Computed values

Task: estimate the AM05 result for Li4Pb2SnGeS4Se4 [P2] (remark: doubtful: it includes the strain energy of another functional's geometry).
Answer: energy relative to the composition-weighted average of Li2PbSnS2Se2 and Li2PbGeS2Se2 in their P2 forms 3.745 meV atom⁻¹